DFT results

[rMS-RPBEl] Ta2OsRu [C2] (remark: doubtful: it includes the strain energy of another functional's geometry): E_mix (ref. TaRu and TaOs, both Imma) = -4.851 meV atom⁻¹